## BaMn2Bi2 in I4/mmm, (101) surface, 8.6 Å film
DFT-r2SCAN results
remark: not the ground state
density of states within about 0.2 eV of the Fermi level: 0.356 states/eV per atom
spin polarisation near the Fermi level: -40.50 %
largest spin moment on one atom: 4.569 μB

## monoclinic Au₂Ca₃Sr₄ in C2/m
HISS results
density of states within about 0.2 eV of the Fermi level: 0.742 states/eV per atom

## LaPdIn2 in Cmcm, (001) surface, 18.7 Å film
DFT-HSE06 results
density of states within about 0.2 eV of the Fermi level: 0.440 states/eV per atom

## monoclinic CoRh in P2/m, (001) face, 12.6 Å thick
DFT (LDA) results
density of states within about 0.2 eV of the Fermi level: 1.661 states/eV per atom
spin polarisation near the Fermi level: -13.94 %
largest spin moment on one atom: 1.699 μB

## monoclinic CuNi₂ in C2/c, (001) face, 6.1 Å thick
DFT-r2SCAN results
density of states within about 0.2 eV of the Fermi level: 1.037 states/eV per atom
spin polarisation near the Fermi level: -66.51 %
largest spin moment on one atom: 0.816 μB

## Mg7Pd2Ag in P3m1, (11-20) surface, 9.2 Å film
DFT-HSE06 results
remark: doubtful
density of states within about 0.2 eV of the Fermi level: 0.334 states/eV per atom

## Cu₅Mg, thin film exposing the (110) face, thickness ≈ 10 Å, indexed as {311} in the underlying cubic cell, Pd substituted for the outermost Cu
DFT-r2SCAN results
remark: doubtful
density of states within about 0.2 eV of the Fermi level: 0.338 states/eV per atom

## Rh8Cu in I4/mmm, (110) surface, 11.3 Å film
DFT-PBEsol results
density of states within about 0.2 eV of the Fermi level: 1.696 states/eV per atom